Q: What does MACE-MPA-0 (machine-learned potential) give for IrNi3Ti4 [P4/mmm, No. 123]?
A: The energy of formation is -0.49 eV per atom.

Task: estimate the PBE result for Al2BiLuO6 [P4/mmm, No. 123] (remark: doubtful: it includes the strain energy of another functional's geometry).
Answer: energy of formation -2.47 eV per atom

Task: estimate the PBE result for Re3Mn3Sn2 [Pm] (remark: doubtful).
Answer: energy of formation 0.27 eV per atom

Q: What does SevenNet-0 (machine-learned potential) give for MgO4Sn2 [C2/m, No. 12]?
A: The energy of formation is -1.75 eV per atom.

Experimentally, ZnSiO3 (phase not stated) has a formation enthalpy of -294.6 kcal/mol, or -2.555 eV/atom (298 K).
Q: What does PBE+D3(BJ) give for zinc metasilicate [C2/m, No. 12]?
A: The energy of formation is -2.06 eV per atom.

Task: estimate the r2SCAN result for Ni5Pd2 [R-3m, No. 166] (in the ferromagnetic phase) (remark: doubtful: it includes the strain energy of another functional's geometry).
Answer: energy of formation 0.07 eV per atom

Task: estimate the BLYP result for GeNiPd [P4/nmm, No. 129] (remark: doubtful: it includes the strain energy of another functional's geometry).
Answer: energy of formation -0.22 eV per atom

Task: estimate the LDA result for GePd6Si2 [P-62m, No. 189] (remark: doubtful: it includes the strain energy of another functional's geometry).
Answer: energy of formation -0.68 eV per atom

Task: estimate the MACE-MPA-0 (machine-learned potential) result for K2NbO6Ta [R3m, No. 160].
Answer: energy of formation -2.71 eV per atom

As measured, NiP2 (C2/c) has a formation enthalpy of -129.3 kJ/mol (298 K, relative to white phosphorus).
Task: estimate the AM05 result for nickel diphosphide [Pnnm, No. 58] (remark: doubtful: it includes the strain energy of another functional's geometry).
Answer: energy of formation -0.46 eV per atom

Task: estimate the PET-OMat-S (machine-learned potential) result for AlSSeTl [P4/mmm, No. 123].
Answer: energy of formation -0.24 eV per atom

Q: What does SevenNet-l3i5 (machine-learned potential) give for Hf2Zr2TiO10 [R-3m]?
A: The energy of formation is -3.24 eV per atom.